crystal & symmetry & case & theory & calculated minimum direct band gap [eV] \\
\hline
3R-MoS2 & R3m & at 1.5 GPa & DFT (LDA) & 1.817 \\
ZnCdTe2 & R3m, No. 160 & -2.25% equibiaxial strain in (0001) & HSE06@PBE & 1.697 \\